First-principles data

With HSE06, we obtain for the CrVO4-type TiPO₄(110) surface (space group Cmcm, #63) (top layer P, then O, from the bulk band edges) a CBM depth below vacuum of 3.50 eV. With r²SCAN+rVV10, we obtain for the ordered SrTe₀.₂Se₀.₈(001) surface (space group I4/m, #87) (top layer Sr₅TeSe₄, then Sr₅TeSe₄, from the bulk band edges) a CBM depth below vacuum of 2.32 eV. With r²SCAN, we obtain for the (210) surface of La2TiO5 (space group Pnma) (ending in O over 2 O, from the bulk band edges) a CBM depth below vacuum of 2.13 eV. Calculations on the MnPO₄(110) surface (space group Pnma, #62) (top layer O, then O and P, from the bulk band edges) with HSE06 yield a CBM depth below vacuum of 7.00 eV.